Simulation summary

- Y5Te5S2 [C2/m, No. 12]: r2SCAN+rVV10 plasma energy ħω_p 1.87 eV, √⟨v_F²⟩ 4.98 ×10⁵ m/s, ρ·λ 72.7 ×10⁻¹⁶ Ω m², smallest principal plasma frequency 1.03 eV, ωp,max 2.63 eV, ρλ product along the best axis 37.5 ×10⁻¹⁶ Ω m²
- Rh3CuB2 [Ibam, No. 72]: r²SCAN mean Bader charge on rhodium atoms -0.12 e, mean Bader charge on copper atoms 0.24 e, mean Bader charge on boron atoms 0.06 e
- Cs2NaNdBr6 [Fm-3m, No. 225]: r2SCAN+rVV10 (remark: 4f levels left out) E_hull 9 meV per atom, density ρ 4.12 g cm⁻³
- Sr2Cu3Au [Fmmm, No. 69]: r²SCAN heat of formation -0.26 eV/atom
- Ti6Pd5Cu [Immm, No. 71]: r²SCAN ⟨V_Bader⟩(Ti) 10.9 Å3, ⟨V_Bader⟩(Pd) 20.2 Å3, ⟨V_Bader⟩(Cu) 16.1 Å3
- LiTlI4 [I-4, No. 82]: r2SCAN+rVV10 electric field gradient (EFG) Vzz at lithium nuclei 0.00 ×10²¹ V/m², electric field gradient (EFG) Vzz at thallium nuclei 0.55 ×10²¹ V/m², ηQ(Tl) 0.00, electric field gradient (EFG) Vzz at iodine nuclei 63.7 ×10²¹ V/m², ηQ(I) 0.23, magnitude of CQ(I) 1060 MHz
- C12H12F4I2N2 [P-1]: r2SCAN+rVV10 mean Bader charge on carbon atoms 0.33 e, mean Bader charge on hydrogen atoms 0.03 e, mean Bader charge on nitrogen atoms -1.06 e, mean Bader charge on iodine atoms 0.27 e, mean Bader charge on fluorine atoms -0.69 e
- ScMoB2 [Pmc21]: r²SCAN interband ε2 at 3 eV 18, interband ε2 at 5 eV 11
- KCaP [P4/nmm, No. 129]: r2SCAN+rVV10 shifted to the HSE06 gap long-wavelength index of refraction 2.29, high-frequency dielectric constant 5.25, index of refraction at 589 nm 2.55, birefringence in the long-wavelength limit 0.041, refractive-index anisotropy at 589 nm 0.036, direct absorption onset at α = 1 μm⁻¹ 2.75 eV
- C15H15N5O3Zn [P-1]: r2SCAN+rVV10 E_hull 181 meV per atom, cohesive energy Ec 4.96 eV/atom, density ρ 1.64 g cm⁻³
- BaAcNpN4 [I4mm, No. 107]: HSE06 computed smallest direct band-gap energy Eg,dir 1.63 eV, computed electronic band gap Eg with SOC included 0.85 eV, computed min. direct gap (incl. SOC) 1.15 eV
- Ba3Gd4O9 [R3, No. 146]: r²SCAN O 2p electron count per atom (filled states) 5.0, mean energy of the filled oxygen 2p states measured from the valence band edge -1.37 eV